Calculated properties

According to GGA-PBEsol, randomly distributed H interstitials in RuAl in Pm-3m (6.1 defects per 100 lattice sites) has a minimum H–H nearest-neighbor distance of 1.85 Å, a closest H···Al contact of 1.83 Å, a closest H···Ru contact of 1.66 Å, a minimum Al–Al nearest-neighbor distance of 2.84 Å, a closest Al···Ru contact of 2.48 Å and a minimum Ru–Ru nearest-neighbor distance of 2.88 Å.

According to GGA-PBEsol, randomly distributed H interstitials in CoSi2 in Fm-3m (5.8 defects per 100 lattice sites) has a minimum H–H nearest-neighbor distance of 2.19 Å, a closest H···Co contact of 1.47 Å, a closest H···Si contact of 1.87 Å, a minimum Co–Co nearest-neighbor distance of 3.61 Å, a closest Co···Si contact of 2.23 Å and a minimum Si–Si nearest-neighbor distance of 2.54 Å.

At the GGA-PBEsol level, H randomly substituted for N in HfN in Fm-3m (concentration 12% on the nitrogen sublattice, 5.8 per 100 sites overall) shows a minimum H–H nearest-neighbor distance of 3.15 Å, a closest H···N contact of 3.12 Å, a closest H···Hf contact of 2.17 Å, a minimum N–N nearest-neighbor distance of 3.11 Å, a closest N···Hf contact of 2.18 Å and a minimum Hf–Hf nearest-neighbor distance of 3.08 Å.